Calculated properties

Task: estimate the RPBE result for a single Ti adatom on Cu(100) under 3% of biaxial tension (remark: the same calculation in r2SCAN+rVV10 missed its lab check on metal adatoms).
Answer: adsorption energy from the free atom (negative if bound) -3.161 eV

Q: What does rev-vdW-DF2 give for a single Cr adatom on a MoSe2 monolayer (remark: the same calculation in r2SCAN+rVV10 missed its lab check on metal adatoms; a closer site of lower spin may have been missed)?
A: The adsorption energy from the free atom (negative if bound) is -1.143 eV.

Q: What does RPBE give for a single Ti atom adsorbed on the Au(111) surface at a biaxial tensile strain of 1.5% (remark: the same calculation in r2SCAN+rVV10 missed its lab check on metal adatoms)?
A: The adsorption energy from the free atom (negative if bound) is -3.448 eV.

Q: What does r²SCAN+rVV10 give for a single Zr adatom on the bare wurtzite ZnO(10-10) surface (remark: this method missed its lab check on metal adatoms; a lower site may have been missed; the adatom is metastable, as it's lower once it enters or rearranges the surface; may depend on the cell and k-mesh)?
A: The adsorption energy from the free atom (negative if bound) is -5.068 eV.

Task: estimate the r²SCAN+rVV10 result for a single Ti adatom on W(100) (remark: this method missed its lab check on metal adatoms; the program warned about an electronic state; the slab's magnetism may be an artefact).
Answer: adsorption energy from the free atom (negative if bound) -5.545 eV

Task: estimate the rev-vdW-DF2 result for a single Bi adatom on a WSe2 monolayer (remark: the same calculation in r2SCAN+rVV10 missed its lab check on metal adatoms; a closer site of lower spin may have been missed).
Answer: adsorption energy from the free atom (negative if bound) -0.339 eV

Q: What does rev-vdW-DF2 give for a single Nb adatom on monolayer 1T-ZrS2 (remark: the same calculation in r2SCAN+rVV10 missed its lab check on metal adatoms)?
A: The adsorption energy from the free atom (negative if bound) is -5.751 eV.

Task: estimate the PBEsol result for a single Co adatom on monolayer WS2 under 3% of biaxial tension (remark: the same calculation in r2SCAN+rVV10 missed its lab check on metal adatoms).
Answer: adsorption energy from the free atom (negative if bound) -3.254 eV

Task: estimate the PBEsol result for an In monomer on Al(111) (remark: the same calculation in r2SCAN+rVV10 missed its lab check on metal adatoms).
Answer: adsorption energy from the free atom (negative if bound) -2.510 eV

Q: What does PBEsol give for a single H adatom on V(110) (remark: not checked against measurements)?
A: The adsorption energy from the free atom (negative if bound) is -3.447 eV.

Q: What does PBEsol give for an isolated Pb atom on Cl–Si(111) with one Cl bonded to every outermost Si atom (remark: the same calculation in r2SCAN+rVV10 missed its lab check on metal adatoms)?
A: The adsorption energy from the free atom (negative if bound) is -1.392 eV.

Task: estimate the PBEsol result for Au/Rh(111) (single adatom, 3% biaxial compression) (remark: the same calculation in r2SCAN+rVV10 missed its lab check on metal adatoms).
Answer: adsorption energy from the free atom (negative if bound) -3.259 eV

Q: What does r²SCAN+rVV10 give for a single Ta adatom on Ir(111) under 3% of biaxial compression (remark: this method missed its lab check on metal adatoms)?
A: The adsorption energy from the free atom (negative if bound) is -7.877 eV.

Task: estimate the HSE06+D3(BJ)//r²SCAN+rVV10 result for a single Ag adatom on bare rutile TiO2(110) (remark: the same calculation in r2SCAN+rVV10 missed its lab check on metal adatoms; the program warned about an electronic state; may depend on the cell and k-mesh; depends on the slab's thickness).
Answer: adsorption energy from the free atom (negative if bound) -0.706 eV

Q: What does HSE06+D3(BJ)//r²SCAN+rVV10 give for a Na adatom on bare GaN(10-10) (remark: the same calculation in r2SCAN+rVV10 missed its lab check on metal adatoms)?
A: The adsorption energy from the free atom (negative if bound) is -1.669 eV.

Q: What does PBEsol give for Al/Ru(0001) (single adatom, 3% biaxial compression) (remark: the same calculation in r2SCAN+rVV10 missed its lab check on metal adatoms)?
A: The adsorption energy from the free atom (negative if bound) is -4.229 eV.